{"compound": "M-phase (P21/c) HfO2 (001) film with 6 layers of metal ions and vacuum on both sides", "system": "2×1 cell, bare, doped with 1 Si for Hf per 53 Å² cell, dopants in the outermost cation layer", "method": "LDA on r2SCAN+rVV10 geometries", "remark": "the same calculation in r2SCAN+rVV10 missed its lab check; includes a lasting rearrangement of the host", "segregation energy from the film's middle (negative if favorable) [eV per Si]": -2.025}
{"compound": "freestanding (101)-oriented tetragonal ZrO2 (P42/nmc) thin film with a thickness of 6 cation layers", "system": "indexed on a 3.6 × 3.6 × 5.2 Å cell, bare, doped with 1 Si for Zr per 45 Å² cell, dopants in the second cation layer", "method": "r2SCAN on r2SCAN+rVV10 geometries", "remark": "the same calculation in r2SCAN+rVV10 missed its lab check", "segregation energy from the film's middle (negative if favorable) [eV per Si]": -0.175}